PBEsol (partly with r²SCAN force constants) + T-matrix and Boltzmann transport gives N on C's site in 3C-SiC (F-43m) (charge +1, no free-carrier scattering, 1e20 defects/cm³) (remark: the same calculation in r2SCAN missed its lab check on dopants that give free carriers; the defect's scattering is probably a little low; the change in the bonds probably reaches beyond the atoms calculated) a reduction in lattice thermal conductivity at 300 K of 3.7 % and an additional thermal resistivity at 300 K of 0.080 m K/kW.
PBEsol (partly with r²SCAN force constants) + T-matrix and Boltzmann transport predicts that Ag on Si's site in diamond cubic Si (Fd-3m) (charge +1, no free-carrier scattering, 1e20 defects/cm³) (remark: the same calculation in r2SCAN missed its lab check on dopants that give free carriers; may not be converged in the phonon mesh; rough, as its electronic state depends on the k-points; the force constants are rough; sensitive to a small gap between the defect's levels) has a reduction in lattice thermal conductivity at 300 K of 73 % and an additional thermal resistivity at 300 K of 20 m K/kW.
r²SCAN + T-matrix and Boltzmann transport gives a Li interstitial ($\mathrm{Li_{i}}$) in w-AlN (+1 charge state, 1 × 10²⁰ defects per cm³, excluding scattering by free carriers, isotropic average) (remark: this method missed its lab check on dopants that give free carriers; the defect's scattering is probably a little low) a reduction in lattice thermal conductivity at 300 K of 30 % and an additional thermal resistivity at 300 K of 1.2 m K/kW.
r²SCAN + T-matrix and Boltzmann transport predicts that substitutional Pt (PtC) in diamond (C) (1 × 10^20 defects per cm^3, each with charge -1 and 3 unpaired electrons, no phonon scattering by free carriers) (remark: this method missed its lab check on dopants that give free carriers; leaves out scattering by the defect's spin or reorientation) has a reduction in lattice thermal conductivity at 300 K of 81 % and an additional thermal resistivity at 300 K of 1.9 m K/kW.
HSE06 (partly with r²SCAN force constants) + T-matrix and Boltzmann transport predicts that a P interstitial ($\mathrm{P_{i}}$) in BN (F$\bar{4}$3m, no. 216) (q = +3, n$_{def}$ = 1 × 10²⁰ cm⁻³, no scattering by free carriers) (remark: the same calculation in r2SCAN missed its lab check on dopants that give free carriers; the defect's scattering is probably a little low; from a small supercell, whose images affect the defect strongly) has a reduction in lattice thermal conductivity at 300 K of 64 % and an additional thermal resistivity at 300 K of 2.0 m K/kW.
PBEsol (partly with r²SCAN force constants) + T-matrix and Boltzmann transport predicts that Cu incorporated on the Ga sublattice (CuGa) in monoclinic Ga$_2$O$_3$ (oct. Ga site, uncharged, 2 unpaired e⁻, defect conc. 1E20/cm³, direction-averaged) (remark: the same calculation in r2SCAN missed its lab check; leaves out scattering by the defect's spin or reorientation; probably a little high, from the phonon mesh) has a reduction in lattice thermal conductivity at 300 K of 2.7 % and an additional thermal resistivity at 300 K of 1.7 m K/kW.
HSE06 (partly with r²SCAN force constants) + T-matrix and Boltzmann transport gives a H interstitial ($\mathrm{H_{i}}$) in zinc-blende GaAs (q = +1, n$_{def}$ = 1 × 10²⁰ cm⁻³, no scattering by free carriers) (remark: the same calculation in r2SCAN missed its lab check on dopants that give free carriers; the defect's scattering is probably a little low; from a small supercell, whose images affect the defect strongly; rough, as an atom is too loosely held to be harmonic) a reduction in lattice thermal conductivity at 300 K of 39 % and an additional thermal resistivity at 300 K of 14 m K/kW.
HSE06 (partly with r²SCAN force constants) + T-matrix and Boltzmann transport predicts that Au on Al's site in alpha-Al2O3 (R-3c) (charge -2, Au relaxed off the site, no free-carrier scattering, 1e20 defects/cm³, averaged over directions) (remark: the same calculation in r2SCAN missed its lab check on dopants that give free carriers; the defect's scattering is probably a little low) has a reduction in lattice thermal conductivity at 300 K of 37 % and an additional thermal resistivity at 300 K of 16 m K/kW.
HSE06 (partly with r²SCAN force constants) + T-matrix and Boltzmann transport predicts that an O interstitial ($\mathrm{O_{i}}$) in zinc-blende AlAs (F$\bar{4}$3m, no. 216) (q = -2, n$_{def}$ = 1 × 10²⁰ cm⁻³, no scattering by free carriers) (remark: the same calculation in r2SCAN missed its lab check on dopants that give free carriers; the defect's scattering is probably a little low) has a reduction in lattice thermal conductivity at 300 K of 66 % and an additional thermal resistivity at 300 K of 20 m K/kW.
r²SCAN + T-matrix and Boltzmann transport predicts that Sn incorporated on the Ge sublattice (SnGe) in zinc-blende Ge$_{0.5}$Si$_{0.5}$ (F$\bar{4}$3m, no. 216) (ordered model, charge q = 0, n$_{def}$ = 1×10²⁰ cm⁻³) (remark: this method missed its lab check; the real, disordered material conducts heat much less well) has a reduction in lattice thermal conductivity at 300 K of 44 % and an additional thermal resistivity at 300 K of 6.2 m K/kW.
HSE06 (partly with r²SCAN force constants) + T-matrix and Boltzmann transport predicts that Sn incorporated on the In sublattice (SnIn) in ZnInGaO$_4$ (R3m, no. 160) (orientationally averaged, ordered configuration, 1×10²⁰ cm⁻³ defects in the +1 charge state, without scattering by free carriers) (remark: the same calculation in r2SCAN missed its lab check on dopants that give free carriers; the defect's scattering is probably a little low; the real, disordered material conducts heat much less well; probably a little high, from the phonon mesh) has a reduction in lattice thermal conductivity at 300 K of 2.7 % and an additional thermal resistivity at 300 K of 1.1 m K/kW.
r²SCAN + T-matrix and Boltzmann transport predicts that Zn incorporated on the Ga sublattice (ZnGa) in hexagonal GaN (-1 charge state, 1 × 10²⁰ defects per cm³, excluding scattering by free carriers, isotropic average) (remark: this method missed its lab check on dopants that give free carriers; the defect's scattering is probably a little low) has a reduction in lattice thermal conductivity at 300 K of 22 % and an additional thermal resistivity at 300 K of 1.2 m K/kW.
PBEsol (partly with r²SCAN force constants) + T-matrix and Boltzmann transport predicts that an O interstitial ($\mathrm{O_{i}}$) in cubic BAs (N$_{defect}$ = 1E+20 cm-3, zero defect charge) (remark: the same calculation in r2SCAN missed its lab check; from a small supercell, whose images affect the defect strongly; rough, as an atom is too loosely held to be harmonic) has a reduction in lattice thermal conductivity at 300 K of 83 % and an additional thermal resistivity at 300 K of 3.9 m K/kW.
PBEsol (partly with r²SCAN force constants) + T-matrix and Boltzmann transport predicts that a F interstitial ($\mathrm{F_{i}}$) in cubic InAs (F$\bar{4}$3m, no. 216) (q = -1, n$_{def}$ = 1 × 10²⁰ cm⁻³, no scattering by free carriers) (remark: the same calculation in r2SCAN missed its lab check on dopants that give free carriers; the defect's scattering is probably a little low; the host's gap nearly or wholly closes in this functional) has a reduction in lattice thermal conductivity at 300 K of 28 % and an additional thermal resistivity at 300 K of 19 m K/kW.
HSE06 (partly with r²SCAN force constants) + T-matrix and Boltzmann transport predicts that interstitial H in MgO (Fm-3m) (charge +1, no free-carrier scattering, 1e20 defects/cm³) (remark: the same calculation in r2SCAN missed its lab check on dopants that give free carriers; the defect's scattering is probably a little low) has a reduction in lattice thermal conductivity at 300 K of 20 % and an additional thermal resistivity at 300 K of 4.7 m K/kW.